At the r2SCAN + harmonic transition-state theory level, a Si dangling bond (backed by three C) near the interface of SiO2 on 4H-SiC(11-20) (0.8 Å into the 4H-SiC from interface 1, total charge 0, reaction: Si-H + H′2 → Si-H′ + HH′) (remark: one path at one site in one model; an end point may not be fully relaxed; the path dips below its end; the products have a lower arrangement; only H's modes are counted; no tunnelling; the same calculation in HSE06 missed its lab check) shows a k$_r$,H/k$_r$,D at 125 °C of 1.9 and a k$_r$,H/k$_r$,D at 400 °C of 2.0.

According to r2SCAN + harmonic transition-state theory, a Si DB backed by three O atoms near the Si(001)/SiO$_2$ interface (3.1 Å into the amorphous SiO2 from interface 1, total charge 0, reaction: Si• + HF → Si-F + H) (remark: one path at one site in one model; the products have a lower arrangement; only H's modes are counted, with one too many at the saddle; no tunnelling; not checked against measurements) has a k$_r$,H/k$_r$,D at 125 °C of 0.6 and a k$_r$,H/k$_r$,D at 400 °C of 0.8.